{"compound": "lead mercury sulfide (Pb3Hg2S5)", "space_group": "I4/mmm", "method": "DFT-HSE06", "lattice constant a [Å]": 4.195, "lattice parameter c [Å]": 27.96, "theoretical density [g/cm3]": 7.985, "average nearest-neighbour interatomic distance [Å]": 2.680}
{"compound": "nickel silver tin antimonide (Ni3AgSn2Sb)", "space_group": "Cm", "system": "+3% biaxial strain in (100), no Poisson relaxation", "method": "DFT-r2SCAN", "density of states within about 0.2 eV of the Fermi energy [states/eV per atom]": 0.445, "E_strain [meV per atom]": 22.04, "average of the two in-plane principal stresses (tension taken as positive) [GPa]": 6.257}
{"compound": "alpha-CO", "method": "rev-vdW-DF2", "50th-percentile optical transition energy [eV]": 10.05}
{"compound": "Si5Ge6C", "space_group": "P3m1", "system": "+1.5% strain along [0001], no Poisson relaxation", "method": "GFN1-xTB (tight binding)", "calculated band gap [eV]": 0.00}
{"compound": "intermetallic La2Cu3ZnSn4", "space_group": "P-4m2", "method": "PET-OMat-S (machine-learned potential)", "cell volume per atom [Å3/atom]": 22.1}
{"compound": "scandium indium sulfide (ScInS2)", "space_group": "P63/mmc", "system": "-0.5% biaxial strain parallel to (10-10)", "method": "MGGAC", "electron band mass [m₀]": 0.41}
{"compound": "indium telluride (In5Te6)", "space_group": "C2/m", "system": "-1.5% biaxial strain parallel to (010)", "method": "DFT-PBEsol", "cell volume per atom [Å3/atom]": 29.4}
{"compound": "HgCd3Se2Te2", "space_group": "Amm2", "method": "mBJ", "electron band mass [m₀]": 0.11}
{"compound": "intermetallic Y3Ru2Au", "space_group": "P4/mmm", "method": "DFT (LDA)", "density of states within about 0.2 eV of the Fermi energy [states/eV per atom]": 0.492}
{"compound": "intermetallic TiTaNbCo", "space_group": "F-43m", "system": "lattice fixed to that of TiTaMoCo", "method": "DFT-PBEsol", "elastic stiffness constant C44 [GPa]": 67.48, "largest local magnetic moment (spin contribution) [μB]": 0.000, "νH": 0.330, "longitudinal wave velocity of the polycrystalline aggregate [km/s]": 5.438, "transverse acoustic velocity vT in polycrystalline form [km/s]": 2.739, "elastic Debye temperature θD [K]": 375.1}
{"compound": "Ga2MgSe3Te", "space_group": "P1", "system": "P1 ordering, 42% unlike pairs", "method": "DFT-PBEsol", "calculated band gap [eV]": 1.31}
{"compound": "intermetallic SrCa3Cu4", "space_group": "P3m1", "system": "uniaxial strain ε = +2% along [1-100]", "method": "DFT-r2SCAN", "density of states within about 0.2 eV of the Fermi energy [states/eV per atom]": 0.519, "E_strain [meV per atom]": 1.872, "uniaxial normal stress (compression negative) [GPa]": 1.048}
{"compound": "tetragonal ZrSrO3", "method": "GLLB-SC", "remark": "doubtful", "directional harmonic mean hole mass ⟨1/mh*⟩⁻¹ [m₀]": 3.021}
{"compound": "magnesium iron tantalum oxide (MgFe2TaO6)", "space_group": "R3", "method": "DFT-PBEsol", "remark": "not the ground state", "density of states within about 0.2 eV of the Fermi energy [states/eV per atom]": 0.484, "spin polarization near the Fermi level [%]": -99.97, "largest local magnetic moment (spin contribution) [μB]": 3.755}
{"compound": "BiScCl6", "space_group": "R-3", "method": "DFT-PBEsol", "softest optical mode frequency at q = 0 (negative if unstable) [cm⁻¹]": 61.60}
{"compound": "Ga6NP4As", "space_group": "P3m1", "method": "DFT-PBEsol", "cell volume per atom [Å3/atom]": 19.0}
{"compound": "YNaSSe", "space_group": "R3m", "method": "DFT-PBEsol", "enthalpy of formation [eV atom⁻¹]": -1.80}
{"compound": "Pb3Ti2SnO9", "space_group": "Cm", "system": "-4.5% uniaxial strain along [001], other dimensions held", "method": "DFT-r2SCAN", "calculated band gap [eV]": 2.57}
{"compound": "V2SSe3", "space_group": "Pmn21", "method": "PBEsol+DMFT", "largest persistent d-electron local moment in the paramagnet [μB]": 0.690, "largest instantaneous d-electron local moment [μB]": 1.923, "QP mass enhancement": 1.641}
{"compound": "CrW4NbTiTa", "space_group": "Cm", "method": "DFT-HSE06", "calculated band gap [eV]": 0.00}
{"compound": "PbTiAs2O8", "space_group": "P-3", "method": "DFT-HSE06", "calculated minimum direct band gap [eV]": 4.386, "50th-percentile optical transition energy [eV]": 8.097}
{"compound": "L12 Al3Ti", "system": "+0.75% biaxial strain parallel to (001)", "method": "rSCAN", "density of states within about 0.2 eV of the Fermi energy [states/eV per atom]": 0.556, "average band velocity magnitude at EF [10⁵ m/s]": 5.364, "E_strain [meV per atom]": 1.135, "average of the two in-plane principal stresses (tension taken as positive) [GPa]": 1.734}
{"compound": "LaFBr2", "space_group": "R3m", "system": "lattice fixed to that of LaFI2", "method": "HSE06+D3", "average nearest-neighbour interatomic distance [Å]": 2.807, "average distance from the Br site to its 6 nearest neighbors [Å]": 3.141}
{"compound": "Hf2S", "space_group": "P63/mmc", "method": "DFT-PBEsol", "remark": "doubtful", "density of states within about 0.2 eV of the Fermi energy [states/eV per atom]": 0.451}